Computed values

Task: estimate the DFT-r2SCAN result for CeZr3C2N2 (space group P21/m).
Answer: density 7.16 g/cm³, energy above competing phases 40 meV/atom, cohesive energy 7.14 eV/atom and states at Fermi level 0.37 per eV per atom

Q: What does DFT-r2SCAN give for Cu24Al7Sn(112) surface (space group I4/mmm)?
A: The surface energy is 1.4 J/m2.